Simulation summary

Task: estimate the MACE-MPA-0 (machine-learned potential) result for CoPdNi2 (P3m1).
Answer: K_0 194 GPa

Q: What does GGA-PBEsol give for Ag3AuS2 (Ibam) (remark: doubtful: it relaxed to a cell whose proportions differ from the given one's by over 8%)?
A: The K_0 is 58 GPa.